Simulation summary

When F substituting for B in NiB in Cmcm (1 in 12) is calculated with r2SCAN-L, the N(E) within ~0.4 eV of EF is 0.370 states/eV per atom.
We ran HSE06 on AlRh2Ti in I4/mmm and found that its N(E) within ~0.4 eV of EF is 0.241 states/eV per atom.
We ran EV93 on a neutral Ga-on-Cu antisite in La2Cu2Ga in C2/m (35-atom cell) and found that its N(E) within ~0.4 eV of EF is 0.863 states/eV per atom.
When SnSTe in I4_1md is calculated with r²SCAN, the N(E) within ~0.4 eV of EF is 0.300 states/eV per atom.
We ran PBEsol on rhenium replacing gold (ReAu) in auricupride (Cu3Au) (site fraction 1/8) and found that its N(E) within ~0.4 eV of EF is 0.378 states/eV per atom.
We ran HSE06 on trinickel silicide in I4/mmm and found that its N(E) within ~0.4 eV of EF is 0.549 states/eV per atom.
When a neutral Rb vacancy (14-fold site) in Rb3As2 in C2/c (30-atom cell) is calculated with HSE06, the N(E) within ~0.4 eV of EF is 0.799 states/eV per atom.
When platinum replacing silicon (PtSi) in Heusler Fe2MnSi (site fraction 1/8) is calculated with PBEsol, the N(E) within ~0.4 eV of EF is 0.953 states/eV per atom, the spin polarization near EF is 65.94 %, the net spin magnetic moment per cell is 20.7 μ_B and the largest local spin magnetic moment μ_spin is 2.352 μ_B.
We ran LDA on antimony replacing sulfur (SbS) in Cu3AsS4 in P-43m (site fraction 1/16) and found that its N(E) within ~0.4 eV of EF is 0.397 states/eV per atom.
We ran optB86b-vdW on W substituting for V in Ti2V2GeSi in P4mm (1 in 8) and found that its N(E) within ~0.4 eV of EF is 0.592 states/eV per atom.
We ran r²SCAN on ZnAuPdSc in F-43m and found that its N(E) within ~0.4 eV of EF is 0.457 states/eV per atom.
We ran LDA on Sn7Rh5 in I4mm and found that its N(E) within ~0.4 eV of EF is 0.442 states/eV per atom.